Computed values

bilayer of α-In2Se3 (fourfold side up) on α-In2Se3 (fourfold side down) midway between AbBcA BaCcB and AbBcA CbAaC stacking, stacking listed bottom to top, anions in uppercase | DFT-LDA (remark: not checked against measurements; a layer's own planes slip at some shifts, so it may keep its form only by symmetry) | stacking energy ΔE<sub>stack</sub> relative to the AbBcA BaCcB registry: 25.07 meV per unit cell | interlayer distance between facing atomic planes: 2.949 Å